Calculated properties

* rhodium silicide [#62], randomly distributed Si_Rh substitutional defects, concentration 6% on the rhodium sublattice, 3.0 per 100 sites overall: PBEsol (remark: a cell changed shape, which a film might not allow) typical Rh–Rh nearest-neighbor distance 2.81 Å, typical interatomic distance from rhodium to the closest silicon atom 2.38 Å, typical Si–Si nearest-neighbor distance 2.66 Å